First-principles data

crystal & system & method & remark & result \\
\hline
Sn-substituted Pca2₁ Hf$_{0.5}$Zr$_{0.5}$O$_{2}$, 6.25% of cation sites & Hf$_{15}$Zr$_{15}$Sn$_{2}$O$_{64}$ SQS (one configuration), (001) film strained biaxially by -2%, collective polarization reversal with role reversal of polar and spacer layers & r²SCAN+rVV10 & - & V$_{TS}$ per cation 32.61 Å3; calculated energy gap (at the transition state) 4.44 eV \\
polar orthorhombic (Pca21) Hf0.5Zr0.5O2 with Ga on 3.12% of the cation sites and P on 3.12% of the cation sites & stress-free, one quasi-random Hf15Zr15GaPO64 cell, uniform polarization reversal with the polar and spacer layers swapping roles & r²SCAN+rVV10 & another path to the same state is lower & V$_{TS}$ per cation 35.09 Å3; calculated energy gap (at the transition state) 4.77 eV \\
polar orthorhombic (Pca21) HfO2 with Y on 3.12% of the cation sites and P on 3.12% of the cation sites & stress-free, one quasi-random Hf30YPO64 cell, uniform polarization reversal with the polar and spacer layers swapping roles & r²SCAN+rVV10 & another path to the same state is lower & V$_{TS}$ per cation 36.11 Å3; calculated energy gap (at the transition state) 4.80 eV \\
polar orthorhombic (Pca21) Hf0.5Zr0.5O2 with Ca on 6.25% of the cation sites and compensating vacancies on 3.12% of the O sites & (111) film at 0% biaxial strain, one quasi-random Hf15Zr15Ca2O62 cell, uniform polarization reversal through the tetragonal structure & r²SCAN+rVV10 & the tetragonal structure is distorted & V$_{TS}$ per cation 33.70 Å3; calculated energy gap (at the transition state) 4.15 eV \\
Li/In co-doped rocksalt ZnO with 16.7% Li and 16.7% In on the cation sites & cell and ions relaxed to zero stress, single Zn$_{32}$Li$_{8}$In$_{8}$O$_{48}$ SQS cell & r²SCAN+rVV10 & - & unit-cell volume per cation site 19.92 Å3 \\
polar orthorhombic (Pca21) ZrO2 with Zn on 3.12% of the cation sites and compensating vacancies on 1.56% of the O sites & (111) film at 0% biaxial strain, one quasi-random Zr31ZnO63 cell, uniform polarization reversal through the tetragonal structure & r²SCAN+rVV10 & - & V$_{TS}$ per cation 33.89 Å3; calculated energy gap (at the transition state) 4.19 eV \\
planar-constrained hexagonal h-Al$_{0.75}$Sc$_{0.25}$N with 4.17% of the cations replaced by Zn and 4.17% by Zr & cell and ions relaxed to zero stress, single Al$_{32}$Sc$_{12}$Zr$_{2}$Zn$_{2}$N$_{48}$ SQS cell & r²SCAN+rVV10 & - & unit-cell volume per cation site 21.78 Å3; ratio of the c to the a lattice parameter 1.258 \\
vacancy-compensated Y-doped Pca2₁ HfO$_{2}$, Y on 6.25% of cation sites and vacancies on 1.56% of O sites & (001) film with ε$_{xx}$ = ε$_{yy}$ = +2% in the film plane, one Hf$_{30}$Y$_{2}$O$_{63}$ SQS supercell, homogeneous reversal via space group Pbcm, O atoms traversing the cation planes & r²SCAN+rVV10 & - & V$_{TS}$ per cation 33.35 Å3; calculated energy gap (at the transition state) 3.58 eV \\
Ce-substituted Pca2₁ HfO$_{2}$, 6.25% of cation sites & (001) film, +1% biaxial strain, one Hf$_{30}$Ce$_{2}$O$_{64}$ SQS, lowest-barrier unconstrained switching path found, 32 f.u. & r²SCAN+rVV10 & - & V$_{TS}$ per cation 34.36 Å3; calculated energy gap (at the transition state) 2.40 eV \\
tetragonal P42/nmc phase of HfO$_{2}$ with Sr on 3.12% of the cation sublattice, 1.56% of O sites vacant for charge compensation and a further 1.56% vacant without compensation & cell and ions relaxed to zero stress, single Hf$_{31}$SrO$_{62}$ SQS cell & r²SCAN+rVV10 & the tetragonal cell is distorted, and is tetragonal only on average & unit-cell volume per cation site 33.18 Å3 \\
sphalerite-structure BeO:Zn (25 at.% of cations) & cell and ions relaxed to zero stress, single Be$_{36}$Zn$_{12}$O$_{48}$ SQS cell & r²SCAN+rVV10 & - & unit-cell volume per cation site 15.78 Å3 \\
polar orthorhombic (Pca21) ZrO2 with Ge on 6.25% of the cation sites and Sn on 6.25% of the cation sites & stress-free, one quasi-random Zr28Ge2Sn2O64 cell & r²SCAN+rVV10 & - & unit-cell volume per cation site 33.96 Å3; average anion off-centering along the polar direction, relative to the fluorite sites 0.204 Å \\
non-polar orthorhombic (Pbcn) HfO2 with La on 12.5% of the cation sites and compensating vacancies on 3.12% of the O sites, with the dopants clustered on neighbouring sites & Hf$_{28}$La$_{4}$O$_{62}$ supercell, cell shape and volume relaxed to zero stress & r²SCAN+rVV10 & - & unit-cell volume per cation site 36.98 Å3 \\
wurtzite AlN with Mg on 18.8% of the cation sites and compensating vacancies on 6.25% of the N sites & stress-free, one quasi-random Al39Mg9N45 cell, lowest unconstrained path found for polarization reversal in 48 formula units & r²SCAN+rVV10 & - & V$_{TS}$ per cation 22.16 Å3; c/a ratio in the transition-state geometry 1.581; calculated energy gap (at the transition state) 1.32 eV \\
polar orthorhombic (Pca21) ZrO2 with Sn on 6.25% of the cation sites & clamped to the polar phase's (111) plane at 0% biaxial strain, in its own lowest orientation, one quasi-random Zr30Sn2O64 cell & r²SCAN+rVV10 & - & unit-cell volume per cation site 33.87 Å3; mean in-plane stress (tensile positive) -0.3 GPa \\
sphalerite-type AlN with Sr and Ge occupying 25% and 25% of the cation sublattice, respectively & cell and ions relaxed to zero stress, single Al$_{24}$Sr$_{12}$Ge$_{12}$N$_{48}$ SQS cell & r²SCAN+rVV10 & - & unit-cell volume per cation site 25.47 Å3 \\
wurtzite GaN co-doped with Zn (12.5% of cation sites) and W (4.17% of cation sites) & σ = 0, Ga$_{40}$Zn$_{6}$W$_{2}$N$_{48}$ SQS (one configuration), homogeneous P reversal, wurtzite → h-BN-like → inverted wurtzite & r²SCAN+rVV10 & - & V$_{TS}$ per cation 22.52 Å3; c/a ratio in the transition-state geometry 1.426; calculated energy gap (at the transition state) 1.30 eV \\
planar-constrained hexagonal h-GaN with 8.33% of the cations replaced by Li and 16.7% by Si & cell and ions relaxed to zero stress, single Ga$_{36}$Si$_{8}$Li$_{4}$N$_{48}$ SQS cell & r²SCAN+rVV10 & - & unit-cell volume per cation site 21.18 Å3; ratio of the c to the a lattice parameter 1.394 \\
Si-substituted Pca2₁ Hf$_{0.25}$Zr$_{0.75}$O$_{2}$, 6.25% of cation sites & stress-free, one Zr$_{23}$Hf$_{7}$Si$_{2}$O$_{64}$ SQS, homogeneous ferroelectric reversal along the tetragonal-mediated path & r²SCAN+rVV10 & a more distorted form of the stress-free polar phase is lower & V$_{TS}$ per cation 33.72 Å3; calculated energy gap (at the transition state) 4.41 eV \\
wz-ZnS with a cation-site Cd concentration of 33.3% & cell and ions relaxed to zero stress, single Zn$_{32}$Cd$_{16}$S$_{48}$ SQS cell & r²SCAN+rVV10 & - & unit-cell volume per cation site 42.20 Å3; ratio of the c to the a lattice parameter 1.637; internal parameter u averaged over the cell 0.3747 \\
vacancy-compensated Gd-doped Pca2₁ HfO$_{2}$, Gd on 6.25% of cation sites and vacancies on 1.56% of O sites & (001) film with ε$_{xx}$ = ε$_{yy}$ = 0% in the film plane, one Hf$_{30}$Gd$_{2}$O$_{63}$ SQS supercell, homogeneous reversal via space group Pbcm, O atoms traversing the cation planes & r²SCAN+rVV10 & 4f levels left out & V$_{TS}$ per cation 32.90 Å3; calculated energy gap (at the transition state) 3.84 eV \\
Be/Zr co-doped rocksalt AlN with 8.33% Be and 8.33% Zr on the cation sites & cell and ions relaxed to zero stress, single Al$_{40}$Be$_{4}$Zr$_{4}$N$_{48}$ SQS cell & r²SCAN+rVV10 & - & unit-cell volume per cation site 17.19 Å3 \\
planar-constrained hexagonal h-AlN with 4.17% of the cations replaced by B and 4.17% by La & cell and ions relaxed to zero stress, single Al$_{44}$B$_{2}$La$_{2}$N$_{48}$ SQS cell & r²SCAN+rVV10 & - & unit-cell volume per cation site 20.28 Å3; ratio of the c to the a lattice parameter 1.280 \\
polar orthorhombic (Pca21) HfO$_{2}$ with Y on 12.5% of the cation sites and compensating vacancies on 3.12% of the O sites, with the dopants filling adjacent cation planes in turn, normal to the polar phase's b axis & Hf$_{28}$Y$_{4}$O$_{62}$ supercell, cell shape and volume relaxed to zero stress & r²SCAN+rVV10 & - & unit-cell volume per cation site 33.73 Å3; average anion off-centering along the polar direction, relative to the fluorite sites 0.243 Å \\